Task: estimate the r2SCANh result for Bi8Zr3Ti5O28 (P1).
Answer: ΔE_f -2.48 eV/atom

Q: What does r2SCANh give for Na5Mn2AlF12 (P-1)?
A: The ΔE_f is -3.19 eV/atom.

Q: What does r2SCAN+D4 give for TiNbTe3 (Cm)?
A: The ΔE_f is -0.66 eV/atom.

Q: What does DFT-r2SCAN give for TiTaC2 (P63/mmc)?
A: The ΔE_f is -0.80 eV/atom.